Calculated properties

formula  case  functional  remark  result
CHCC adsorbed at the (011) face of IrSi with Si termination (axis convention b < a < c)  -  r2SCAN+rVV10//rev-vdW-DF2  the same calculation in rev-vdW-DF2 missed its lab check  formation energy relative to CH4(g) and H2(g) 5.62 eV
cyclo[C(CH(CH3)2)CH2CH2CH(CH3)CH2CH2] adsorbed on Ru(0001)  -  r2SCAN+rVV10//rev-vdW-DF2  the same calculation in rev-vdW-DF2 missed its lab check; some starts fell apart, so it may be short-lived  formation energy relative to CH4(g) and H2(g) 6.46 eV
peroxide O-O bond arising from self-trapping of holes (net charge +2) in amorphous In-Ga-Zn-O with [In]:[Ga]:[Zn] = 2:1:2  on atoms within a few Å of an O site at the top of the valence band, originally bonded to Zn at 1.91 Å, Zn at 1.95 Å, In at 2.04 Å, Zn at 2.22 Å, Fermi level at the conduction band minimum, against the perfect film  DD-PBE0  a learned potential made the glass; not checked against measurements, and a related check on crystals missed; one site in one model  ΔEf (charge +2) 4.24 eV
O_i defect in amorphous In-Zn oxide, cation ratio In:Zn = 1:1  EF = Ec, μ = ½E(O2), O_a–O_b peroxo species when q = 0, r(O_a–Zn) = 2.12 Å, r(O_a–In) = 2.19 Å, r(O_b–In) = 2.25, 2.34, 2.55 Å  hybrid DFT (HSE06)  a learned potential made the glass; not checked against measurements, and a related check on crystals missed; a single hole may be bound too weakly; one site in one model; includes a lasting rearrangement of the glass  ΔEf (charge -1) 0.81 eV